Computed values

r2SCAN+rVV10 predicts that monolayer SnSe (SnS type) (at +2% strain along the zigzag axis with the other axis held, uniform polarization reversal at fixed lattice, s is the path length over all atoms) (remark: not checked against measurements) has an E(s = 0.1 Å) − E(s = 0) of 8.7 meV per 4-atom cell, an E(s = 0.19 Å) − E(s = 0) of 27.9 meV per 4-atom cell, an E(s = 0.3 Å) − E(s = 0) of 48.9 meV per 4-atom cell, an E(s = 0.42 Å) − E(s = 0) of 60.4 meV per 4-atom cell and an E(s = 0.52 Å) − E(s = 0) of 61.1 meV per 4-atom cell.